First-principles data

Formula  Symmetry  Case  Theory  Average nearest-neighbor distance ⟨dNN⟩ [Å]  Film thickness (nucleus to nucleus) [Å]  min. internuclear distance [Å]
CaGe  Cmcm  (001) surface, 11.8 Å film  LDA  2.778  10.23  2.481